Computed values

Formula & Case & Theory & Remark & Harmonic ΔG_ads at 200 °C, 10 Pa [eV] & Harmonic ΔG_ads at 300 °C, 10 Pa [eV] & Harmonic ΔG_ads at 400 °C, 10 Pa [eV] \\
\hline
CH3C(CH2)OH adsorbed on Al/Cu-terminated η2-CuAl(001) (axes b < c < a) & - & RPBE//rev-vdW-DF2 & the same calculation in rev-vdW-DF2 missed its lab check on binding energies & 0.60 & 0.88 & 1.16 \\
SiF2 adsorbate on Ir(100) & - & r2SCAN+rVV10//rev-vdW-DF2 & the same calculation in rev-vdW-DF2 missed its lab check on binding energies & -2.70 & -2.44 & -2.19 \\
AlCp adsorbed on Al/Ru-terminated RuAl(110) & - & rev-vdW-DF2 & this method missed its lab check on binding energies; an adsorbate's ring lies on the surface, and has nearly left its metal & -1.66 & -1.38 & -1.10 \\
HCN adsorbed on Al-terminated D023-ZrAl3(110) & - & RPBE//rev-vdW-DF2 & the same calculation in rev-vdW-DF2 missed its lab check on binding energies & 0.12 & 0.38 & 0.64 \\
CH3CH(CH3)NCHCH3 adsorbed on Al/Cu-terminated θ-CuAl2(101) & - & r2SCAN+rVV10//rev-vdW-DF2 & the same calculation in rev-vdW-DF2 missed its lab check on binding energies & 0.01 & 0.31 & 0.60 \\
AlH2(dmap) adsorbed on Al-terminated NiAl(100) & dmap: 1-dimethylamino-2-propoxide & RPBE//rev-vdW-DF2 & the same calculation in rev-vdW-DF2 missed its lab check on binding energies & -0.51 & -0.21 & 0.09 \\